Compound, Case, Functional, Remark, Result
perovskite CaTiO3 with 1 N for O and 1 F for O in 8 formula units, "lowest arrangement found, stress-free, space group P1, pseudocubic axes a ≤ b ≤ c, single domain at 0 K and fixed strain", r²SCAN+rVV10 with PBEsol's Born charges and ε∞, "this method missed its lab check; functionals disagree on how polar it is; the cell is polar, so this may be a frozen ferroelectric's response; r2SCAN+rVV10 overestimates undoped CaTiO3's permittivity", "b-axis large-signal dielectric constant κ for a ±1 MV/cm field swing 128; induced polarisation along the b axis at 1 MV/cm, in the stiffer sense 11.21 μC/cm2; stored energy density U under an electric field of 1 MV/cm in the less polarizable sense along b 5.09 J/cm³; b-axis polarization induced by a 1 MV/cm field of the softer polarity 11.25 μC/cm2; energy storage density at 1 MV/cm along b, in the softer direction 4.98 J/cm³"
Hf-doped SrTiO₃ perovskite (1 Hf replacing Ti per 4 f.u.), "(001) film at +1% biaxial strain, space group P1, pseudocubic axes a ≤ b, single domain at 0 K and fixed strain", DFT (LDA), "the same calculation in r2SCAN+rVV10 missed its lab check; for one orientation of the dopants; seems to include a switch that may be irreversible; the cell is polar, so this may be a frozen ferroelectric's response; omits the quantum motion that keeps real SrTiO3 non-polar", "out-of-plane differential permittivity averaged over fields from −1 to +1 MV/cm 158; field-induced polarization perpendicular to the film at 1 MV/cm, for the stiffer field polarity 4.80 μC/cm2; electrostatic energy density stored at 1 MV/cm in the dielectrically stiffer direction along the film normal 2.24 J/cm³"
rutile TiO₂ with 2 Ti replaced by Y and 1 by W in a supercell of 8 formula units, "lowest arrangement found, stress-free, space group Imm2, the ideal rutile cell's axes a ≤ b, single domain at 0 K and fixed strain", r²SCAN+rVV10 with PBEsol's Born charges and ε∞, "this method missed its lab check; the cell is polar, so this may be a frozen ferroelectric's response; undoped rutile TiO2 comes out much too soft", "b-axis large-signal dielectric constant κ for a ±1 MV/cm field swing 47.6; induced polarisation along the b axis at 1 MV/cm, in the stiffer sense 4.09 μC/cm2; stored energy density U under an electric field of 1 MV/cm in the less polarizable sense along b 2.00 J/cm³; b-axis polarization induced by a 1 MV/cm field of the softer polarity 4.17 μC/cm2; energy storage density at 1 MV/cm along b, in the softer direction 2.05 J/cm³"
"SrTiO₃ (perovskite, 8 f.u.) with 1 Y-for-Ti and 1 Ta-for-Ti substitutions", "lowest arrangement found, stress-free, space group P1, pseudocubic axes a ≤ b ≤ c, single domain at 0 K and fixed strain", DFT (LDA), "the same calculation in r2SCAN+rVV10 missed its lab check; seems to include a switch that may be irreversible; the cell is polar, so this may be a frozen ferroelectric's response; omits the quantum motion that keeps real SrTiO3 non-polar", "b-axis large-signal dielectric constant κ for a ±1 MV/cm field swing 222; induced polarisation along the b axis at 1 MV/cm, in the stiffer sense 5.28 μC/cm2; stored energy density U under an electric field of 1 MV/cm in the less polarizable sense along b 2.46 J/cm³; b-axis polarization induced by a 1 MV/cm field of the softer polarity 33.94 μC/cm2; energy storage density at 1 MV/cm along b, in the softer direction 3.70 J/cm³"
Ruddlesden-Popper Sr3Ti2O7, "(001) film at 0% biaxial strain, space group I4/mmm, the ideal Ruddlesden-Popper cell's axes a ≤ b, single domain at 0 K and fixed strain", DFT (LDA), the same calculation in r2SCAN+rVV10 missed its lab check, out-of-plane differential permittivity averaged over fields from −1 to +1 MV/cm 27.0; out-of-plane induced polarization at 1 MV/cm 2.30 μC/cm2; out-of-plane energy storage density at 1 MV/cm 1.15 J/cm³
Ca₂TiO₄ (Ruddlesden-Popper), "(001) film at -2% biaxial strain, space group Pbca, the ideal Ruddlesden-Popper cell's axes a ≤ b, single domain at 0 K and fixed strain", r²SCAN+rVV10 with PBEsol's Born charges and ε∞, this method missed its lab check, out-of-plane differential permittivity averaged over fields from −1 to +1 MV/cm 19.3; out-of-plane induced polarization at 1 MV/cm 1.62 μC/cm2; out-of-plane energy storage density at 1 MV/cm 0.81 J/cm³
anatase-phase TiO₂ with 2 In substituted for Ti and 1 O atom removed in a cell of 12 formula units, "lowest arrangement found, stress-free, space group P1, the ideal anatase cell's axes a ≤ b, single domain at 0 K and fixed strain", DFT-PBEsol, the same calculation in r2SCAN+rVV10 missed its lab check, "secant permittivity along a between ±1 MV/cm 40.9; P(1 MV/cm) − P(0) along a in the stiffer sense 3.45 μC/cm2; energy storage density (ESD) at 1 MV/cm in the stiffer of the ±a directions 1.70 J/cm³; polarization change ΔP along a under 1 MV/cm applied in the dielectrically softer sense 3.62 μC/cm2; stored energy density ∫E dP from 0 to 1 MV/cm along a, in the softer sense 1.81 J/cm³"
"BaTiO₃ (perovskite, 8 f.u.) with Ba-for-Ti substitution (×1) and O vacancy (×1)", "lowest arrangement found, stress-free, space group Cm, pseudocubic axes a ≤ b ≤ c, single domain at 0 K and fixed strain", DFT-PBEsol, "the same calculation in r2SCAN+rVV10 missed its lab check; the cell is polar, so this may be a frozen ferroelectric's response", "b-axis large-signal dielectric constant κ for a ±1 MV/cm field swing 76.4; induced polarisation along the b axis at 1 MV/cm, in the stiffer sense 5.42 μC/cm2; stored energy density U under an electric field of 1 MV/cm in the less polarizable sense along b 2.57 J/cm³; b-axis polarization induced by a 1 MV/cm field of the softer polarity 7.93 μC/cm2; energy storage density at 1 MV/cm along b, in the softer direction 2.72 J/cm³"